r2SCAN gives CaZrZn (space group No. 139) a spectral extent of optical hyperbolicity of 0.00 eV and a mean imaginary part of the interband dielectric function from 800 to 2500 nm of 31.
r2SCAN+rVV10 gives Y₆CrBi₂ (space group No. 189) a formation enthalpy of -0.54 eV/atom.
r2SCAN predicts that Ni₆IrZn (space group No. 123) has a magnitude of the Ni spin magnetic moment with spin-orbit coupling of 0.73 Bohr magnetons, a magnitude of the Ir spin magnetic moment with spin-orbit coupling of 0.83 Bohr magnetons and a total spin magnetic moment with spin-orbit coupling of 4.81 μB per formula unit.
r2SCAN+rVV10 predicts that RbZnInI₄ (space group No. 11) has a number of electrons in occupied 4p states per Rb atom of 6.0, a VBM-referenced center of mass of the occupied Rb 4p partial DOS of -10.23 eV, a number of electrons in occupied 3d states per Zn atom of 10, a VBM-referenced center of mass of the occupied Zn 3d partial DOS of -6.29 eV, a number of electrons in occupied 5s states per In atom of 2.0 and a VBM-referenced center of mass of the occupied In 5s partial DOS of -2.46 eV.
r2SCAN gives AgZnF₃ (space group No. 221) a bandgap pressure coefficient αP of -25.5 meV/GPa, a theoretical ∂Eg/∂(ln V) of 2.52 eV, a theoretical hydrostatic deformation potential of the lowest direct gap (dE/d ln V) of -1.38 eV and an incompressibility K of 98.6 GPa.
r2SCAN+U predicts that Sr₂BiNiO₆ (space group No. 14) has a shear modulus μ of 56.2 GPa, an E-modulus of 146 GPa, a ν of 0.30, a theoretical density of 6.91 g cm⁻³, an incompressibility K of 121 GPa and a universal elastic anisotropy index of 0.52.
r2SCAN shifted to the HSE06 gap+SOC predicts that Ca₂SI₂ (space group No. 166) has a zero-frequency electronic refractive index of 2.03, an electronic part of the relative permittivity (εel) of 4.12, a n(589 nm) of 2.10, an optical anisotropy Δn in the long-wavelength limit of 0.002, a birefringence value (Δn) at λ = 589 nm of 0.002 and an Abbe no. of 21.
r2SCAN predicts that Sc₅Ge₄ (space group No. 12) has a theoretical electronic band gap of 0.00 eV.
r2SCAN predicts that TmNi₄In (space group No. 216) has a Tm 5d contribution to N(EF) in states per eV per Tm atom of 0.25, a Ni 3d contribution to N(EF) in states per eV per Ni atom of 0.81, an In 5s contribution to N(EF) in states per eV per In atom of 0.061 and an In 5p contribution to N(EF) in states per eV per In atom of 0.38.
r2SCAN gives Fe3Ir8 (space group C2/m) an elastic tensor component C44 of 207 GPa, an elastic tensor component C55 of 157 GPa, an elastic tensor component C66 of 204 GPa, an elastic tensor component C15 of -32.5 GPa, an elastic tensor component C25 of -13.7 GPa and an elastic tensor component C35 of 45.2 GPa.
r2SCAN+rVV10 gives Ge₅Te₄Se (space group No. 12) a number of electrons in occupied 4s states per Ge atom of 1.9, a VBM-referenced center of mass of the occupied Ge 4s partial DOS of -7.75 eV, a number of electrons in occupied 4p states per Ge atom of 2.1, a number of electrons in occupied 5s states per Te atom of 1.8, a VBM-referenced center of mass of the occupied Te 5s partial DOS of -11.74 eV and a number of electrons in occupied 5p states per Te atom of 4.1.
r2SCAN gives SrCu₄P₂ (space group No. 166) a shear modulus μ of 30.6 GPa, an E-modulus of 83.0 GPa, a ν of 0.36, a theoretical density of 6.13 g cm⁻³, an incompressibility K of 96.3 GPa and a universal elastic anisotropy index of 8.3.
r2SCAN+rVV10 gives BaMg₂As₂ (space group No. 139) a mh (∥ ab) of 0.99 mₑ and a hole effective mass along [001] of 0.29 mₑ.
r2SCAN gives SrAu3Al3 (space group Pmmn) an avg. Bader charge (Sr) of 1.41 e, an avg. Bader charge (Au) of -2.14 e and an avg. Bader charge (Al) of 1.67 e.
r2SCAN+rVV10 gives LaYAsSe (space group No. 160) a mean imaginary part of the interband dielectric function from 800 to 2500 nm of 1.4.
r2SCAN gives Ta₆MoFe (space group No. 139) a ħω_p of 5.02 eV, a √⟨v_F²⟩ of 4.84 ×10⁵ m/s, a resistivity–mean free path product (ρλ) of 10.2 ×10⁻¹⁶ Ω m², a plasma frequency along the direction where it is lowest of 3.73 eV, a ħω_p (max) of 5.56 eV and a ρλ product along the best axis of 8.36 ×10⁻¹⁶ Ω m².